compound	system	method	remark	O 1s chemical shift in binding energy, referenced to the average of all O sites in the defect-free film [eV]
amorphous In-Ga-Zn oxide (In:Ga:Zn = 1:3:2)	O atom (of a hydroxyl; neighbours Zn at 2.04 Å (which has 4 O), In at 2.13 Å (5 O), Zn at 2.36 Å (5 O); H at 0.971 Å; 0.97 Å from the defect) at interstitial H (charge +1; as a hydroxyl; nearest metals Zn at 2.4 Å, Zn at 2.5 Å, In at 2.6 Å, Zn at 2.7 Å and Zn at 3.0 Å)	HSE06 ΔSCF on r2SCAN geometries	a learned potential made the glass; without the cell's charged background, about 0.2 eV higher per unit of positive charge	1.27